Computed values

1. ferroelectric orthorhombic (Pca2_1) Hf0.5Zr0.5O2(111) sandwiched between short-circuited Ir(111) electrodes, 6 cation planes thick, ordered alloy, fcc Ir strained to fit the film, abrupt single-domain model, polarization counted from cubic fluorite, with 1 O removed for each outermost cation at its top interface, polarized away from the top interface, at the interface that the polarization points toward: r2SCAN+rVV10 (remark: not checked against measurements) areal density of contacts from the film's Hf to the electrode's Ir 13.3 per nm², shortest length of contacts from the film's Hf to the electrode's Ir 2.92 Å, mean length of contacts from the film's Hf to the electrode's Ir 3.25 Å